Computed values

InGaZnO4 (amorphous, low density, 5.24 g/cm³), Ga atom (with a share of the trapped electrons; neighbours O at 1.86, 1.87 and 1.92 Å; nearest metal Ga at 2.44 Å; 1.45 Å from the defect) at an O vacancy (charge 0; the missing O was bonded to 2 Ga and 1 Zn; nearest metals Ga at 1.5 Å, Ga at 1.6 Å, Zn at 1.9 Å, Zn at 3.1 Å and Ga at 3.7 Å) by LAK on r2SCAN geometries (remark: such values missed their lab check; a learned potential made the glass) -> NQCC C_Q for Ga-71 18.5 MHz, electric-field-gradient (EFG) asymmetry η 0.75